DFT results

NbTaAl₂O₈ in Cm by GGA-PBE (remark: doubtful: the cell and its end members may not have kept one structure) => alloy formation enthalpy from the Cmc21 parent compounds AlTaO₄ and AlNbO₄ 1.740 meV/atom